First-principles data

formula, symmetry, system, theory, remark, result
TiWN2, P-6m2, +2% biaxial strain in the (0001) plane, r²SCAN, "doubtful: the average over energy may be far from the value at the Fermi level itself, and can even change the other way", density of states within about 0.2 eV of the Fermi level 0.438 states/eV per atom
WZr4Si5, R-3m, at 2 GPa, r²SCAN, doubtful, density of states within about 0.2 eV of the Fermi level 0.275 states/eV per atom
FeRuBi2O6, R3, -, AM05, -, density of states within about 0.2 eV of the Fermi level 0.579 states/eV per atom; spin polarisation near the Fermi level 39.18 %; largest spin moment on one atom 3.379 μB
ZrHfCN, P4/mmm, at 4.5 GPa, GGA-PBE, -, density of states within about 0.2 eV of the Fermi level 0.230 states/eV per atom; mean Fermi velocity 8.667 10⁵ m/s
HgGa, P213, -1% uniaxial strain along [001], LDA, -, density of states within about 0.2 eV of the Fermi level 0.447 states/eV per atom
CsCl-type AlRu, -, -1% biaxial strain in the (111) plane, GGA-PBE, -, density of states within about 0.2 eV of the Fermi level 0.766 states/eV per atom; mean Fermi velocity 5.706 10⁵ m/s
cubic perovskite RuSrO3, -, -, WC, -, density of states within about 0.2 eV of the Fermi level 0.583 states/eV per atom; spin polarisation near the Fermi level 9.05 %
IrCuAl, C2/m, at 8 GPa, r²SCAN, -, density of states within about 0.2 eV of the Fermi level 0.475 states/eV per atom
Ga5AsSb4, R3m, -, GGA-PBE, -, density of states within about 0.2 eV of the Fermi level 0.026 states/eV per atom
LaB6, Pm-3m, -1.5% uniaxial strain along [001], SCAN, -, "density of states within about 0.2 eV of the Fermi level 0.121 states/eV per atom; energy relative to the unstrained cell 3.732 meV/atom; uniaxial stress, positive in tension -7.739 GPa"
SrHg2Si2, Imm2, -1.2% biaxial strain in the (001) plane, GGA-PBEsol, -, density of states within about 0.2 eV of the Fermi level 0.288 states/eV per atom
CoFe3B4, Pm, +1.5% uniaxial strain along [010], GGA-PBE, -, "density of states within about 0.2 eV of the Fermi level 0.713 states/eV per atom; spin polarisation near the Fermi level -72.91 %; largest spin moment on one atom 1.270 μB; energy relative to the unstrained cell 1.528 meV/atom; uniaxial stress, positive in tension 4.059 GPa"